Ti₃Zn₂O (P4₁32, No. 213)
functional: Meep, on r2SCAN
193 nm extinction ratio as a wire-grid polarizer: 12.9 dB
wire-grid transmittance T at λ = 193 nm: 26 %

LaAu (Pnma, No. 62)
functional: Meep, on r2SCAN
193 nm extinction ratio as a wire-grid polarizer: 19.8 dB
wire-grid transmittance T at λ = 193 nm: 28 %

V₃W₃Si₂ (R32, No. 155)
functional: Meep, on r2SCAN
193 nm extinction ratio as a wire-grid polarizer: 23.1 dB
wire-grid transmittance T at λ = 193 nm: 30 %

Kurrol's salt (sodium metaphosphate) (P2₁/c, No. 14)
functional: Meep, on r2SCAN with the gap of HSE06
193 nm extinction ratio as a wire-grid polarizer: 0.1 dB
wire-grid transmittance T at λ = 193 nm: 97 %